ScZrCN (R3m) by DFT (r2SCAN) → formation energy per atom -1.48 eV atom⁻¹
Sr4MgFe3O12 (Im-3m) by DFT (r2SCAN) → formation energy per atom -2.34 eV atom⁻¹
tetragonal Hf$_2$Ag (No. 140) by r²SCAN+rVV10 → formation energy per atom 0.11 eV atom⁻¹
triclinic FeVMoO$_7$ (No. 2) by r²SCANh → formation energy per atom -2.15 eV atom⁻¹
tetragonal Tm$_3$UPt$_{12}$ (No. 123) by DFT (r2SCAN) → formation energy per atom -1.11 eV atom⁻¹
MnP-type palladium monogermanide by revTPSS → formation energy per atom -0.51 eV atom⁻¹
rhombohedral Ba$_2$Ag$_2$Se$_3$ (No. 166) by r²SCAN+rVV10 → formation energy per atom -1.41 eV atom⁻¹
Zn2InGaO5 (P63/mmc) by DFT (r2SCAN) → formation energy per atom -1.83 eV atom⁻¹
cubic LLGG (No. 230) by DFT (r2SCAN) → formation energy per atom -3.21 eV atom⁻¹
orthorhombic MoNiB$_2$ (No. 62) by DFT (r2SCAN) → formation energy per atom -0.42 eV atom⁻¹
monoclinic PbHg$_2$I$_6$ (No. 12) by r²SCAN+rVV10 → formation energy per atom -0.44 eV atom⁻¹
orthorhombic YMoB$_4$ (No. 55) by r²SCAN+rVV10 → formation energy per atom -0.69 eV atom⁻¹
tetragonal Ba$_{16}$Hf$_7$ZrO$_{32}$ (No. 123) by PBE0 → formation energy per atom -3.25 eV atom⁻¹
orthorhombic dichromium carbide (No. 58) by DFT (PBEsol) → formation energy per atom -0.17 eV atom⁻¹
cubic BaAuGa (No. 198) by r²SCAN+rVV10 → formation energy per atom -0.72 eV atom⁻¹
cubic Sc$_4$Pt$_3$Ga (No. 229) by DFT (r2SCAN) → formation energy per atom -1.15 eV atom⁻¹
monoclinic Mn$_{24}$Ni$_5$ (No. 5) by DFT (r2SCAN) → formation energy per atom 0.05 eV atom⁻¹
1T-NiTe2 (P-3m1) by rev-vdW-DF2 → formation energy per atom -0.24 eV atom⁻¹; vs measured: formation enthalpy -21 kcal/mol (298 K)
orthorhombic CuIn$_3$P$_2$Te$_2$ (No. 35) by DFT (r2SCAN) → formation energy per atom -0.34 eV atom⁻¹
orthorhombic Lu$_2$Ni$_2$GaGe$_3$ (No. 38) by DFT (PBEsol) → formation energy per atom -0.68 eV atom⁻¹
rhombohedral FeCr$_8$Mo$_7$F$_{48}$ (No. 148) by r²SCAN+U → formation energy per atom -2.91 eV atom⁻¹
Cu8TiGe7O8N8 (Cm) by r²SCANh → formation energy per atom -0.78 eV atom⁻¹
double hexagonal close-packed lanthanum metal by r²SCAN+rVV10 → formation energy per atom 0.00 eV atom⁻¹
cubic PdIn$_2$ (No. 225) by DFT (r2SCAN) → formation energy per atom -0.48 eV atom⁻¹
monoclinic NiIr$_3$O$_6$ (No. 10) by DFT (r2SCAN) → formation energy per atom -0.80 eV atom⁻¹
monoclinic MoIn$_{31}$Sn$_{16}$S$_{16}$ (No. 3) by r²SCAN+rVV10 → formation energy per atom -0.25 eV atom⁻¹
trigonal Nb$_{36}$N$_{35}$S (No. 164), spin polarisation off by DFT (r2SCAN) → formation energy per atom -1.26 eV atom⁻¹
tetragonal VCoSn$_4$ (No. 97) by DFT (r2SCAN) → formation energy per atom 0.04 eV atom⁻¹
hexagonal SrPd$_2$Pt$_3$ (No. 191) by DFT (PBEsol) → formation energy per atom -0.49 eV atom⁻¹
hexagonal barium magnesium orthosilicate (No. 173) by DFT (r2SCAN) → formation energy per atom -3.16 eV atom⁻¹
cubic Co$_{16}$CrGe$_7$O$_{32}$ (No. 215) by hybrid DFT (HSE06) → formation energy per atom -1.63 eV atom⁻¹
rhombohedral As$_2$Te$_2$S (No. 166) by optB86b-vdW → formation energy per atom -0.07 eV atom⁻¹